First-principles data

| formula | system | theory | remark | ¹⁷O QCC (C_Q) [MHz] |
|---|---|---|---|---|
| amorphous InGaZnO₄ (a-InGaZnO₄) | O atom (bonded to 3 Ga; 3.65 Å from the defect) at interstitial H (charge +1; as a hydroxyl; nearest metals Ga at 2.4 Å, Ga at 2.6 Å, In at 2.7 Å, In at 2.8 Å and In at 2.8 Å) | HSE06 on r²SCAN geometries | such values missed their lab check; a learned potential made the glass | 4.86 |